First-principles data

RbMnRu2O8 (#2)
functional: DFT-r2SCAN
main component Vzz of the EFG tensor at Rb: -6.44 ×10²¹ V/m²
rubidium electric field gradient (EFG) asymmetry parameter: 0.18
magnitude of e²qQ/h at the Rb site: 20.8 MHz
highest Rb NQR frequency: 10.4 MHz
main component Vzz of the EFG tensor at Mn: 3.07 ×10²¹ V/m²
manganese electric field gradient (EFG) asymmetry parameter: 0.54